The reaction [C2H2N3]* + HfCp(NMe2)3 → NMe2* + [C2H2N3]Hf(C5H5)(NMe2)2* (HfCp(NMe2)3 = (cyclopentadienyl)tris(dimethylamido)hafnium) at a full inhibitor layer of 1,2,4-triazole (bound by triazole + OH* → C2H2N3* + H2O; 4.2 per nm²), less one molecule per cell, on amorphous HfO₂ with 6.7 OH/nm² (1.19 nm² supercell, gas pressure 10 Pa) was studied in transition-state theory on optB88-vdW//r2SCAN+rVV10 (remark: not checked against measurements; an unconfirmed saddle; one patch of a glass that a learned potential made; the product can fall back, so it assumes a further step that takes 1 s; with estimated vibrations), where its log10 of the net rate per site in s⁻¹, ignoring competing reactions (150 °C) equals -10.6, its log10 of the net rate per site in s⁻¹, ignoring competing reactions (250 °C) equals -11.2 and its log10 of the net rate per site in s⁻¹, ignoring competing reactions (350 °C) equals -12.4.